| Formula | Symmetry | Case | Functional | Remark | Result |
|---|---|---|---|---|---|
| (11-20) CoOsF6 surface | R-3 | t_film = 13.0 Å | vdW-DF2 | doubtful | largest single-site spin moment (m_max) 2.886 μ_B |
| BaPdBiSb | P21/m | neutral palladium self-interstitial, 32-site supercell, all Δμ = 0 relative to the elemental phases | r2SCAN meta-GGA | doubtful: it includes the strain energy of another functional's geometry | formation energy -0.02 eV |
| BaThP2O8 | C2/c | tin substitutional on phosphorus, 1 out of 8 | DFT-LDA | - | net spin magnetic moment per cell 0.998 μ_B; largest single-site spin moment (m_max) 0.538 μ_B |
| (100) PdCuIn4 surface | I422 | t_film = 9.9 Å | DFT (PBEsol) | - | theoretical band gap E_g 0.00 eV |
| MgCu2P2O8 | C2 | - | r2SCAN meta-GGA | - | largest single-site spin moment (m_max) 0.731 μ_B |
| Sc2Se2Te | Immm | - | r²SCAN+rVV10 | - | theoretical largest spacing between adjacent energy levels near the Fermi level 0.913 eV; theoretical E_LUMO − E_HOMO 0.913 eV |
| ordered PbSe0.75Te0.25 | I4/mmm | neutral lead-on-selenium antisite (site 2 of 2), 40-site supercell, all Δμ = 0 relative to the elemental phases | DFT (PBEsol) | doubtful | formation energy 2.43 eV |
| Ta2NbIn2S6 | C2 | neutral In vacancy, 33-atom cell | vdW-DF2 | - | electronic DOS in a window of about ±0.4 eV centered on the Fermi energy 0.371 states/eV per atom |
| Sc3SiC | Pm-3m | aluminum substitutional on silicon, 1 out of 7 | GAM | doubtful: it includes the strain energy of another functional's geometry | substitutional energy -0.06 eV |
| PtNiCu3 | Imm2 | (110) surface, 4.2 Å film | AM05 | - | electronic DOS in a window of about ±0.2 eV centered on the Fermi energy 1.054 states/eV per atom |
| ZrSnS4 | Cm | nanosheet, 4-layer slab | HSE06+D3 | - | VBM depth below vacuum 7.23 eV |
| (10-11) trigonal Li2ZrF6 surface | - | t_film = 9.5 Å | HSE06 hybrid DFT | - | EA 2.74 eV |
| ZrS2I2 | P-1 | sheet, 2 layers | HISS | - | theoretical smallest valence-to-conduction band gap at the same k-point 2.635 eV |
| Pd2Ni | C2/m | Ag substituting for Pd (12-fold site), 1 in 24 | MACE-MPA-0 (machine-learned potential) | - | substitutional energy 0.20 eV |
| Y2GeCl2 | - | nanosheet | vdW-DF3-opt1 | - | theoretical E_LUMO − E_HOMO 0.187 eV |
| V7Ru | Im-3m | neutral Ru-on-V antisite (next to 2 Ru and 6 V), 32-atom cell | HSE06 hybrid DFT | - | electronic DOS in a window of about ±0.4 eV centered on the Fermi energy 0.953 states/eV per atom |
| CoRh2Pd12 | C2/m | - | HSE06 hybrid DFT | - | spin polarisation of the electronic states near the Fermi level -64.51 %; largest single-site spin moment (m_max) 2.474 μ_B |
| wurtz-kesterite Li2ZnGeSe4 | - | nickel substitutional on lithium (site 1 of 2), 1 out of 8 | DFT (PBEsol) | - | substitutional energy 2.51 eV |
| α-UO3 | P-3m1 | (10-10) surface, 9.8 Å film | r2SCAN meta-GGA | - | EA 5.77 eV |
| (10-10) Y3NiIn2Ga3 surface | P-62m | t_film = 6.1 Å | r2SCAN meta-GGA | - | work function 3.55 eV |
| TiP2O6F2 | P-3m1 | nanosheet, 3-layer slab | r²SCAN+D3(BJ) | - | cleavage energy E_cl 0.29 J m-2 |
| BiRhO3 | Pnma | (001) surface, 8.0 Å film | r2SCAN meta-GGA | - | surface energy 1.02 J m-2 |
| SrRh2B2 | Fddd | carbon substitutional on boron, 1 out of 12 | MACE-MPA-0 (machine-learned potential) | - | substitutional energy 1.43 eV |
| GeBrAt | P3m1 | Se substituting for At, 1 in 9 | optPBE-vdW | - | theoretical largest spacing between adjacent energy levels near the Fermi level 1.712 eV; theoretical E_LUMO − E_HOMO 0.000 eV |
| Y4ScS4 | I4/m | (110) surface, 11.9 Å film | HISS | - | electronic DOS in a window of about ±0.2 eV centered on the Fermi energy 0.547 states/eV per atom |
| ScPd5Te | P4/mmm | neutral scandium-site vacancy, 28-site supercell, all Δμ = 0 relative to the elemental phases | r2SCAN meta-GGA | - | formation energy 4.23 eV |
| Fr2WOCl5 | I4mm | N substituting for O, 1 in 4 | DFT (PBEsol) | doubtful: the cell isn't fully relaxed | substitutional energy 2.87 eV |
| CaBiS2Br | C2/m | (110) surface, 7.7 Å film | HSE12s | - | VBM depth below vacuum 6.65 eV |
| (110) Ti3FeRh2 surface | P4/mmm | t_film = 8.2 Å | HSE06 hybrid DFT | - | theoretical band gap E_g 0.00 eV |
| La5Ir2O12 | C2/m | neutral lanthanum-site vacancy (site 3 of 3), 38-site supercell, all Δμ = 0 relative to the elemental phases | r2SCAN meta-GGA | doubtful | formation energy 11.34 eV |
| AgCd2AlS4 | I-42m | - | RS-DDH | - | theoretical largest spacing between adjacent energy levels near the Fermi level 2.726 eV; theoretical E_LUMO − E_HOMO 2.726 eV |
| SrV2P4O14 | P-1 | chlorine substitutional on oxygen (site 5 of 7), 1 out of 28 | PBE0 | - | theoretical E_LUMO − E_HOMO 2.179 eV; net spin magnetic moment per cell 9 μ_B; largest single-site spin moment (m_max) 2.357 μ_B |